Calculated properties

## orthorhombic WHfO4 [Pmmm, No. 47], Nb_Hf center (site 2 of 2), sublattice concentration 1/6
DFT (PBE) results
remark: doubtful: the cells may differ in a second way, such as a distortion that only some of them made, so their differences needn't come from the stated change
DOS near EF (about ±0.4 eV): 0.491 states/eV per atom

## CoNiPd2 [Pmm2]
DFT (PBE) results
DOS near EF (about ±0.4 eV): 1.299 states/eV per atom
spin polarization around the Fermi energy: -57.35 %
largest on-site spin moment: 1.894 μB

## orthorhombic Si4CGe3 [Amm2, No. 38]
DFT (PBE) results
DOS near EF (about ±0.4 eV): 0.118 states/eV per atom

## tetragonal Pd2PtNi5 [P4/mmm, No. 123]
DFT (PBE) results
DOS near EF (about ±0.4 eV): 1.470 states/eV per atom
spin polarization around the Fermi energy: -56.90 %
largest on-site spin moment: 0.783 μB

## tetragonal TiNiSi4 [P4/mmm, No. 123], Pt_Ni center, sublattice concentration 1/4
r2SCAN meta-GGA results
DOS near EF (about ±0.4 eV): 0.305 states/eV per atom

## trigonal TaMoN2 [P-3m1, No. 164]
WC results
DOS near EF (about ±0.4 eV): 0.357 states/eV per atom

## FeB-type HfSi [Pnma], neutral B interstitial, 32-atom cell
DFT (PBEsol) results
DOS near EF (about ±0.4 eV): 0.315 states/eV per atom

## hexagonal TaMoSe4 [P-6m2, No. 187], Fe_Ta center, sublattice concentration 1/4
rev-vdW-DF2 results
remark: doubtful
DOS near EF (about ±0.4 eV): 0.190 states/eV per atom

## Ru3Rh [P-6m2], Au substituting for Ru (next to 12 Ru), under -0.5% of biaxial strain in the (0001) plane, 3.7% Au
DFT (PBE) results
DOS near EF (about ±0.4 eV): 0.997 states/eV per atom

## trigonal FeCo4Ni [P3m1, No. 156], Ga_Co center (site 4 of 4), 6.25% Ga doping, +1% biaxial strain in the (0001) plane
PW91 results
DOS near EF (about ±0.4 eV): 1.026 states/eV per atom
spin polarization around the Fermi energy: -52.05 %
net spin magnetization integrated over the cell: 35.36 μB
largest on-site spin moment: 2.443 μB

## tetragonal RuNiAl2 [P4/mmm, No. 123], neutral Vac_Ni center, 32 atoms per supercell
DFT (PBE) results
DOS near EF (about ±0.4 eV): 0.381 states/eV per atom

## trigonal ordered Hf0.5Zr0.5Se1.5Te0.5 [P3m1, No. 156], neutral Vac_Hf center, 24 atoms per supercell
rev-vdW-DF2 results
DOS near EF (about ±0.4 eV): 0.323 states/eV per atom